Compound; Symmetry; System; Functional; Result
hexagonal Zn2NI; P6_3/mmc; at 0.5 GPa; DFT (PBEsol); density of states within about 0.2 eV of the Fermi energy 0.150 states/eV per atom
tetragonal Mg-Sc-Cd compound MgSc2Cd; P4/mmm; -; HSE06 hybrid DFT; "density of states within about 0.2 eV of the Fermi energy 0.776 states/eV per atom; avg. Fermi velocity v_F 3.383 10⁵ m/s; Voigt–Reuss–Hill shear modulus 29.78 GPa; E_VRH 76.81 GPa; elastic stiffness coefficient c11 116.3 GPa; elastic stiffness coefficient c12 5.17 GPa"
trigonal LaZrCo2Ge2 (lanthanum zirconium cobalt germanide); P-3m1; -; r2SCAN meta-GGA; density of states within about 0.2 eV of the Fermi energy 0.588 states/eV per atom
CrB-type niobium monoboride; Cmcm; -0.8% biaxial strain in the (001) plane; AM05; "density of states within about 0.2 eV of the Fermi energy 0.230 states/eV per atom; avg. Fermi velocity v_F 6.086 10⁵ m/s; ΔE vs. the undeformed cell 2.856 meV/atom; average in-plane stress (σ_xx + σ_yy)/2 (tensile > 0) -5.046 GPa"
trigonal YIn2S3 (yttrium indium sulfide); P-3m1; on the lattice of YSc2S3; DFT (PBEsol); density of states within about 0.2 eV of the Fermi energy 0.520 states/eV per atom
MoGeAs; P4/nmm; -; DFT (PBEsol); "density of states within about 0.2 eV of the Fermi energy 0.759 states/eV per atom; Drude ħω_p (rms average over x, y and z) 3.812 eV; basal-plane Drude plasma energy ħω_p 4.066 eV; Drude plasma energy ħω_p along the c axis 3.245 eV; orientation-averaged ρλ product 12.04 10⁻¹⁶ Ω m²; ρ_0λ within the basal plane 10.71 10⁻¹⁶ Ω m²"
tetragonal Sr-Ca-Cd compound SrCaCd; P4/nmm; -; HSE06 hybrid DFT; density of states within about 0.2 eV of the Fermi energy 0.823 states/eV per atom
trigonal HfV2S3Se3; P3m1; on the lattice of HfSn2S3Se3; r2SCAN+rVV10; "density of states within about 0.2 eV of the Fermi energy 0.475 states/eV per atom; near-E_F spin polarization 77.73 %; highest spin magnetic moment among all atomic sites 1.560 Bohr magnetons"